[r²SCAN+rVV10] hydrogen-terminated silicon (110) with one Si-H bond per top-layer atom, etch step (*Si)(*SiH)2Si(OH) + H2O(g) → (*Si)(*SiH)Si(OH)2 + *SiH2 (H2O breaking the Si-Si chain bond), 1.25 nm² cell (remark: this method missed its lab check on barriers): activation barrier (from the adsorbed state) = 2.14 eV, transition-state energy (relative to the separated reactants) = 1.76 eV, reverse barrier = 1.54 eV
[RPBE//r²SCAN+rVV10] α-cristobalite SiO2(101) with 4.9 NH2 per nm², reaction N-H* + Si2Cl6 → N-Si(SiCl3)Cl2* + HCl (first ligand exchange; SiCl3 = trichlorosilyl), 1.63 nm² cell (remark: r2SCAN+rVV10 missed its lab check on barriers; a higher saddle may lie on the way; the surface is metastable, as it has a lower form): activation barrier (from the adsorbed state) = 0.46 eV, transition-state energy (relative to the separated reactants) = 1.21 eV, reverse barrier (from the adsorbed products) = 0.30 eV, overall barrier (largest rise from any state to a later one, desorption included) = 1.21 eV